DFT results

Calculations on a (11-20) slab of CrFeTe2 (P-3m1) (4.0 Å film) with LDA yield a density of states within about 0.2 eV of the Fermi level of 1.485 states/eV per atom, a spin polarisation near the Fermi level of -39.36 % and a largest spin moment on one atom of 2.986 μB.